Q: What does PBEsol on HSE06 geometries give for interstitial H (charge +1; 2.1 Å into the amorphous SiO2 from the interface; nearest its centre are H at 0.0 Å, O at 1.0 Å and O at 2.1 Å) in a stack of o-phase Hf₀.₅Zr₀.₅O₂(100) on an amorphous SiO₂ layer (remark: atoms' shifts narrowly missed their lab check; one small model of the interface; the alloy is an ordered stand-in)?
A: The initial-state O 1s XPS shift produced by the defect at a single atomic site 1.0 Å from its center is 1.37 eV, the initial-state O 1s XPS shift produced by the defect at a single atomic site 2.1 Å from its center is 0.54 eV, the initial-state Si 2p XPS shift produced by the defect at a single atomic site 2.2 Å from its center is 0.50 eV, the initial-state O 1s XPS shift produced by the defect at a single atomic site 2.3 Å from its center is 0.43 eV, the initial-state O 1s XPS shift produced by the defect at a single atomic site 2.9 Å from its center is 0.45 eV and the defect-induced Si 2p XPS binding energy shift in the initial-state approximation for the one atom of the lower-valued of 2 types located 3.0 Å from the center of the defect is 0.21 eV.